ZnO(10-10) (wurtzite, hydroxylated, terminal OH 3.0/nm², bridging OH 3.0/nm², H2O 3.0/nm²), band of the rock of OH2 bonded to Zn (mixed with the wag of OH2 bonded to Zn; bend of OH bonded to three Zn; 4 modes per cell), in-plane cell area of 1.3 nm²; r2SCAN+rVV10 (remark: such values missed their lab check in r2SCAN+rVV10); harmonic vibrational frequency of the band's lowest mode: 1014 cm-1; harmonic wave number of the uppermost mode in the band: 1027 cm-1
fluorinated rutile SnO2(110), with 4.7 terminal F and 4.7 bridging F per nm², band of the skeletal bend at Sn bonded to two F and four O (mixed with the symmetric Sn-F stretch of F bonded to two Sn; 2 modes per cell), 1.3 nm² cell; r2SCAN+rVV10 (remark: such values missed their lab check in r2SCAN+rVV10); harmonic vibrational frequency of the band's lowest mode: 442 cm-1; harmonic wave number of the uppermost mode in the band: 458 cm-1
β-Si3N4(0001) with NH2 and NH coverages of 6.0 and 6.0 nm⁻², band of the antisymmetric Mo-F stretch of F bonded to Mo (mixed with the wag of NH2 bonded to Si; motion of the slab's own bonds; 5 modes per cell) at the reacting site before the step N-MoF5* + NH3 → N-MoF4(NH2)* + HF (earlier: MoF6 binds at N-H and loses F as HF; one surface proton had also moved), in-plane cell area of 1.5 nm²; r2SCAN+rVV10 (remark: such values missed their lab check in r2SCAN+rVV10; less sure, as it couples to atoms that were held); harmonic vibrational frequency of the band's lowest mode: 526 cm-1; harmonic wave number of the uppermost mode in the band: 617 cm-1; band position in the harmonic approximation with the electric vector perpendicular to the surface: 570 cm-1; harmonic IR band position for light polarized parallel to the surface: 547 cm-1
(110)-oriented silicon with hydrogen surface termination outside the reaction site, band of the rock of GeH3 bonded to Si (mixed with the motion of the slab's own bonds; 2 modes per cell) at the reacting site after the step GeH4(g) → GeH3* + H* (at two bonded surface atoms (bare Si and bare Si)), in-plane cell area of 1.3 nm²; r2SCAN+rVV10 (remark: the product may have lower forms); harmonic vibrational frequency of the band's lowest mode: 480 cm-1; harmonic wave number of the uppermost mode in the band: 496 cm-1
α-cristobalite SiO2(101) slab bearing 4.9 single silanols (≡Si-OH) per square nanometer of surface, band of the rock of CH3 bonded to C (2 modes per cell) at the reacting site after the step O-H* + Ru(EtCp)(dmpd) → O-Ru(EtCp)* + Hdmpd (dmpd = 2,4-dimethylpentadienyl), in-plane cell area of 1.6 nm²; r2SCAN+rVV10 (remark: such values missed their lab check in r2SCAN+rVV10; the product may have lower forms); harmonic vibrational frequency of the band's lowest mode: 1069 cm-1; harmonic wave number of the uppermost mode in the band: 1093 cm-1
4H-SiC(0001) surface with each topmost Si atom terminated by one H, band of the bend of SiH bonded to three C (10 modes per cell) at the reacting site before the step Si-H* + MoO2Cl2 → Si-MoO2Cl* + HCl, in-plane cell area of 1.0 nm²; r2SCAN+rVV10; harmonic vibrational frequency of the band's lowest mode: 771 cm-1; harmonic wave number of the uppermost mode in the band: 816 cm-1
hydroxylated α-Al2O3(0001), with 15.3 bridging OH per nm², band of the bend of OH bonded to two Al (the highest in wavenumber of 3 such; 8 modes per cell) at the reacting site before the step O-H* + MoOCl4 → O-MoOCl3* + HCl, 1.4 nm² cell; r2SCAN+rVV10 (remark: such values missed their lab check in r2SCAN+rVV10; less sure, as it couples to atoms that were held); harmonic vibrational frequency of the band's lowest mode: 880 cm-1; harmonic wave number of the uppermost mode in the band: 971 cm-1; band position in the harmonic approximation with the electric vector perpendicular to the surface: 934 cm-1; harmonic IR band position for light polarized parallel to the surface: 917 cm-1
adsorbate-free Ru(0001), band of the torsion of CH3 bonded to Ru and Si (2 modes per cell) at the reacting site before the step Cl* + SiMe3* → SiMe3Cl (earlier: SiMe3Cl dissociates at its bond to Cl), in-plane cell area of 1.0 nm²; r2SCAN+rVV10 (remark: such values missed their lab check in r2SCAN+rVV10); harmonic vibrational frequency of the band's lowest mode: 328 cm-1; harmonic wave number of the uppermost mode in the band: 339 cm-1
(110)-oriented germanium with hydrogen surface termination outside the reaction site, band of the bend of GeH bonded to three Ge (6 modes per cell) at the reacting site after the step Si2H6(g) → Si2H5* + H* (at two bonded surface atoms (bare Ge and bare Ge)), in-plane cell area of 1.4 nm²; r2SCAN+rVV10 (remark: the product may have lower forms); harmonic vibrational frequency of the band's lowest mode: 554 cm-1; harmonic wave number of the uppermost mode in the band: 601 cm-1
hydroxylated hexagonal La2O3(0001) surface with 10.0 OH/nm², band of the bend of OH bonded to three La (mixed with the bend of OH bonded to two La; the 5th highest in wavenumber of 6 such; 6 modes per cell), in-plane cell area of 1.2 nm²; r2SCAN+rVV10 (remark: such values missed their lab check in r2SCAN+rVV10; one of several forms of this termination); harmonic vibrational frequency of the band's lowest mode: 463 cm-1; harmonic wave number of the uppermost mode in the band: 557 cm-1; band position in the harmonic approximation with the electric vector perpendicular to the surface: 522 cm-1; harmonic IR band position for light polarized parallel to the surface: 515 cm-1
AlN(10-10) with NH2 and H coadsorbed one per site on all first-layer Al and N atoms respectively, band of the antisymmetric C-H stretch of CH3 bonded to C (6 modes per cell) at the reacting site after the step N-H* + Hf(NEtMe)4 → N-Hf(NEtMe)3* + HNEtMe, in-plane cell area of 0.9 nm²; r2SCAN+rVV10 (remark: noisy force constants; the product may have lower forms); harmonic vibrational frequency of the band's lowest mode: 3078 cm-1; harmonic wave number of the uppermost mode in the band: 3102 cm-1
aminated monoclinic HfO2(001), with 3.8 bridging NH2 and 3.8 bridging OH per nm², band of the rock of NH2 bonded to two Hf (4 modes per cell), in-plane cell area of 1.1 nm²; r2SCAN+rVV10 (remark: such values missed their lab check in r2SCAN+rVV10); harmonic vibrational frequency of the band's lowest mode: 584 cm-1; harmonic wave number of the uppermost mode in the band: 590 cm-1